CCSD(T)//ωB97X-D3(BJ) run on gaseous HONO, name: nitrous acid finished: IP_vert = 11.59 eV, adiabatic ionization potential = 10.89 eV, adiabatic EA = 0.32 eV
r²SCAN+rVV10//rev-vdW-DF2 run on Ru(C2H5)Cl3(a) → Ru(C2H4)Cl3(a) + H(a) on the Al-terminated (100) face of RuAl (remark: the same calculation in rev-vdW-DF2 missed its lab check) finished: activation energy from the adsorbed reactant = 1.61 eV
DFT-r2SCAN run on amorphous Ga2O3, Ga atom (with a share of the trapped electrons; neighbours O at 1.90, 1.94 and 1.99 Å; nearest metal Ga at 2.46 Å; 1.87 Å from the defect) at an O vacancy (charge 0; the missing O was bonded to 3 Ga; nearest metals Ga at 1.7 Å, Ga at 1.9 Å, Ga at 3.1 Å, Ga at 3.2 Å and Ga at 3.7 Å) (remark: such values missed their lab check; a learned potential made the glass; includes a lasting rearrangement of the glass; the sign means little, as η is near 1) finished: quadrupole interaction constant C_Q of the ⁷¹Ga nucleus = 27.0 MHz, quadrupole asymmetry parameter η = 0.95
ωB97M-V/SMD//B3LYP-D4 run on the second transition state in the aqueous cleavage of the Si-Ge bond of SiH2(GeH3)-GeH3 (a cluster model of SiGe) by HF with acetic acid, 3 further explicit waters, etchant at 1 mol/L, its parts already together, associative path; at this point: Si-Ge breaks finished: Wiberg bond order (WBO) of the silicon–germanium bond to the leaving group = 0.06, central Si atomic charge (IAO) = 0.91 e, net atomic charge of the leaving Ge from IAO population analysis = -0.34 e